First-principles data

tetragonal Ba2F2Li2STe (space group P4mm, no. 99) was studied in B3LYP, where its strong optical absorption onset E_onset at 10 μm⁻¹ equals 5.119 eV, its reflectance R at λ = 589 nm equals 11.70 %, its 589 nm refractive index equals 2.040, its k (589 nm) equals 0.000, its 193 nm refractive index equals 2.342 and its k (193 nm) equals 1.517. rhombohedral BaIrLa2 (space group R-3m, no. 166) (at the lattice parameters of BaLa2Co) was studied in PET-OMat-S (machine-learned potential), where its arithmetic mean of the Voigt and Reuss shear moduli equals 8.52 GPa, its E_Hill equals 22.69 GPa, its elastic tensor component C11 equals 51.17 GPa, its elastic tensor component C12 equals 14.71 GPa, its elastic tensor component C13 equals 11.21 GPa and its elastic tensor component C33 equals 31.16 GPa. ScSb3Se6 (space group R-3m) (+1% biaxial strain in the (0001) plane, other dimensions held) was studied in r²SCAN+rVV10, where its theoretical smallest direct gap equals 0.207 eV. Within r2SCAN, AuZnGa2 (space group Cmcm) is found to have a formation energy from the elements of -0.10 eV per atom. monoclinic Br4CdTi2 (space group C2/m, no. 12) was studied in r2SCAN, where its bulk modulus equals 15 GPa. Within PBEsol, trigonal ordered Sn0.5Si0.375Ge0.125 (space group P3m1, no. 156) (+1.5% biaxial (0001) strain at constant perpendicular cell length) is found to have a strain-induced change in total energy of 5.075 meV per atom and an average in-plane normal stress (+ tensile, − compressive) of 2.078 GPa. orthorhombic LaMg2Ni (space group Cmcm, no. 63) was studied in HSE06, where its theoretical band-gap energy equals 0.00 eV. NiSi2 (space group Pnnm) was studied in rSCAN, where its density of states within about 0.4 eV of the Fermi energy equals 0.300 states/eV per atom. Within PBEsol, NbPt2Ni (space group I4/mmm) is found to have an elastic tensor component C13 of 208.1 GPa, an elastic tensor component C33 of 401.4 GPa, an elastic tensor component C44 of 140.2 GPa, a ν_VRH of 0.308, an isotropic aggregate V_P of 5.226 km s⁻¹ and an aggregate shear-wave velocity V_S of 2.755 km s⁻¹. Within LDA, trigonal O6Pd2Zr (space group P-31m, no. 162) is found to have an elastic tensor component C13 of 191.1 GPa, an elastic tensor component C33 of 237.2 GPa, an elastic tensor component C44 of 135.3 GPa, a ν_VRH of 0.326, an isotropic aggregate V_P of 7.202 km s⁻¹ and an aggregate shear-wave velocity V_S of 3.662 km s⁻¹. Within PBEsol, rhombohedral N3WY (space group R3c, no. 161) is found to have a theoretical smallest direct gap of 1.512 eV. monoclinic ordered Mg0.25Zn0.75Se (space group Cm, no. 8) (ordered Cm structure with 46% unlike-atom pairs) was studied in BLYP+U+D4, where its volume equals 23.9 Å^3/atom.